Computed values

1. CdZnS2 (Pna21), Cd_Zn, in the growth that favours it most: r2SCAN with HSE06 band edges formation energy for EF in the middle of the band gap 0.13 eV
2. Ti3Al0.75Ge0.25C2 (P63/mmc), substitutionally disordered alloy: r2SCAN average nearest-neighbor distance d(Ti–Al) 2.86 angstrom, average nearest-neighbor distance d(Ti–Ge) 2.84 angstrom, mean nearest-neighbour Al–Al distance 3.05 angstrom, average nearest-neighbor distance d(Al–Ge) 3.09 angstrom, mean nearest-neighbour Ge–Ge distance 3.21 angstrom
3. Sn4P3 (10-11) (R-3m), top layer P, then Sn, Sn, P and Sn: r2SCAN mean of the two principal surface stresses (tension positive) 0.6 N/m
4. SiO2 (010) (P-1), top layer O, then Si: r2SCAN surface energy σ 1.25 J m⁻²; vs expt.: SiO2 (amorphous): mean surface energy = 0.26 J/m² (296 K, total surface energy (enthalpy), heat of solution)
5. Ga2S3 (Imm2), Sn_Ga: DD-RSH-CAM (remark: further charges may be stable) E(+/−) - E_VBM 1.88 eV, E_CBM - E(+/−) 1.27 eV
6. chalcopyrite Ga2AsP (I-42d), O_As, in the growth that favours it most: r2SCAN with HSE06 band edges defect formation energy of the +1 charge state for EF at the valence band edge 1.33 eV, defect formation energy of the 0 charge state for EF at the valence band edge 2.51 eV, defect formation energy of the -1 charge state for EF at the valence band edge 3.47 eV, defect formation energy of the -2 charge state for EF at the valence band edge 5.86 eV, defect formation energy of the -3 charge state for EF at the valence band edge 7.94 eV
7. Ca3In2As4 (Pnnm), Ca on In's site: r2SCAN+rVV10 with HSE06 band edges E(0/−) - E_VBM 0.01 eV, E_CBM - E(0/−) 0.86 eV
8. C-type Tm2O3 (201), top layer O (out of TmO2), then Tm, TmO (out of TmO2) and 2 O: r2SCAN out-of-plane displacement of outer oxygen atoms (positive away from the slab centre) -0.05 angstrom
9. B4 MgSe, As_Se: r2SCAN+rVV10 with HSE06 band edges zero-phonon energy for electron capture at a centre of charge 0 2.13 eV, lattice relaxation energy for electron capture by the 0 charge state 0.55 eV, average vibrational quantum for electron capture by a centre of charge 0 32 meV, lower limit of the Huang-Rhys parameter for electron capture at q = 0 17.1, classical activation energy for non-radiative electron capture by a centre of charge 0 1.12 eV, vertical emission energy for radiative electron capture by the 0 state 1.57 eV
10. Zn3BeSe4 (I-42m), Se_Zn, site 4d at 0 0.5 0.25, in the growth that favours it most: r2SCAN with HSE06 band edges (remark: further charges may be stable) formation energy for EF in the middle of the band gap 1.93 eV
11. Nd2AlGe6 (C2/m), (110) surface, ending in 2 Ge over Ge: r2SCAN out-of-plane displacement of outer germanium atoms (positive away from the slab centre) -0.14 angstrom
12. rhombohedral B4C (R-3m), P on C's site, site 3a at 0 0 0: r2SCAN with HSE06 band edges zero-phonon line for hole capture in charge state 0 1.54 eV, relaxation energy for hole capture in charge state 0 0.22 eV, mean phonon energy Eph for capture of a hole by the 0 charge state 62 meV, classical barrier height Eb for nonradiative h⁺ capture at q = 0 1.93 eV, Eem (radiative h⁺ capture, initial charge 0) 1.32 eV, emission FWHM at room temperature for hole capture in charge state 0 0.30 eV
13. orthorhombic SiS2, H_i: r2SCAN+rVV10 with HSE06 band edges zero-phonon energy for electron capture at a centre of charge 0 2.07 eV, lattice relaxation energy for electron capture by the 0 charge state 2.08 eV
14. NbSn2 (001) (Fddd), top layer a half layer of Sn, then Sn: r2SCAN mean of the two principal surface stresses (tension positive) 2.3 N/m
15. Ti8O15 (1-20) (P-1), top layer a half layer of O, then O, O, a half layer of O and 2 O: r2SCAN+U surface energy σ 0.89 J m⁻²
16. Co21Ga1.5Hf0.5B6 (Fm-3m), random alloy: r2SCAN volume per atom 9.8 Å³/atom